LuNi2Ge2 (I4/mmm) by r2SCAN -> bandwidth of hyperbolic dispersion 0.00 eV, CIELAB chroma C*_ab 4, L* colour parameter 69, a* 4, b* value -1, lowest of the three principal plasma energies 4.55 eV
CaMgIn₆ (P4/mmm, no. 123) by r2SCAN -> bandwidth of hyperbolic dispersion 0.00 eV, CIELAB chroma C*_ab 3, L* colour parameter 94, a* -1, b* value 3, lowest of the three principal plasma energies 7.50 eV
LuHg₂ (P6/mmm, no. 191) by r²SCAN+rVV10 -> bandwidth of hyperbolic dispersion 0.00 eV, CIELAB chroma C*_ab 7, L* colour parameter 79, a* 2, b* value 7, lowest of the three principal plasma energies 5.50 eV
Zr₄CoP (P4/mcc, no. 124) by r²SCAN+rVV10 -> bandwidth of hyperbolic dispersion 0.00 eV, CIELAB chroma C*_ab 3, L* colour parameter 79, a* 0.00, b* value 3, lowest of the three principal plasma energies 2.34 eV
NiSbTe (P3m1) by r²SCAN+rVV10 -> bandwidth of hyperbolic dispersion 0.00 eV, CIELAB chroma C*_ab 2, L* colour parameter 84, a* -1, b* value 2, lowest of the three principal plasma energies 4.42 eV
Li₂Mg₂In (R-3m, no. 166) by r2SCAN -> bandwidth of hyperbolic dispersion 0.00 eV, CIELAB chroma C*_ab 7, L* colour parameter 86, a* -4, b* value -6, lowest of the three principal plasma energies 4.79 eV
LiInGa (Pnma, no. 62) by r2SCAN -> bandwidth of hyperbolic dispersion 0.00 eV, CIELAB chroma C*_ab 4, L* colour parameter 83, a* 3, b* value -3, lowest of the three principal plasma energies 3.23 eV
pilsenite (Bi₄Te₃) (R-3m, no. 166) by r2SCAN -> bandwidth of hyperbolic dispersion 0.00 eV, CIELAB chroma C*_ab 2, L* colour parameter 91, a* -1, b* value 1, flat-surface solar absorptance 29 %
SrCu₂Si (P6₃/mmc, no. 194) by r2SCAN -> bandwidth of hyperbolic dispersion 0.00 eV, CIELAB chroma C*_ab 10, L* colour parameter 77, a* 4, b* value 9, lowest of the three principal plasma energies 3.31 eV
AuTeSe (P2/c, no. 13) by r²SCAN+rVV10 -> bandwidth of hyperbolic dispersion 0.00 eV, CIELAB chroma C*_ab 9, L* colour parameter 84, a* -2, b* value 9, lowest of the three principal plasma energies 1.32 eV
NbSbS₂ (P6₃/mmc, no. 194) by r²SCAN+rVV10 -> bandwidth of hyperbolic dispersion 0.78 eV, CIELAB chroma C*_ab 3, L* colour parameter 75, a* 3, b* value 0.00, lowest of the three principal plasma energies 1.20 eV
PtGaGe (F-43m) by r2SCAN -> bandwidth of hyperbolic dispersion 0.00 eV, CIELAB chroma C*_ab 5, L* colour parameter 78, a* 5, b* value 3, lowest of the three principal plasma energies 6.96 eV
Li₂MgPd (Fm-3m, no. 225) by r2SCAN -> bandwidth of hyperbolic dispersion 0.00 eV, CIELAB chroma C*_ab 13, L* colour parameter 90, a* 3, b* value 12, lowest of the three principal plasma energies 6.78 eV
Li₂Tl₂In (I4/mmm, no. 139) by r2SCAN -> bandwidth of hyperbolic dispersion 0.00 eV, CIELAB chroma C*_ab 3, L* colour parameter 91, a* -2, b* value -2, lowest of the three principal plasma energies 6.35 eV
Li₂Mg₂AgGa₅ (P4₂/m, no. 84) by r2SCAN -> bandwidth of hyperbolic dispersion 0.00 eV, CIELAB chroma C*_ab 0.00, L* colour parameter 92, a* 0.00, b* value 0.00, lowest of the three principal plasma energies 6.22 eV
bismuth(II) oxide (R-3m, no. 166) by r²SCAN+rVV10 -> bandwidth of hyperbolic dispersion 1.32 eV, CIELAB chroma C*_ab 13, L* colour parameter 69, a* -6, b* value 11, lowest of the three principal plasma energies 0.71 eV